Simulation summary

Compound	Case	Method	Closest gadolinium–antimony distance, charge state +2 [Å]	Gd off-site displacement, q = +2 [Å]	Closest gadolinium–antimony distance, charge state 0 [Å]	Gd off-site displacement, q = 0 [Å]
aluminum antimonide (AlSb)	gadolinium replacing aluminum	DD-RSH-CAM	3.03	1.25	2.92	1.79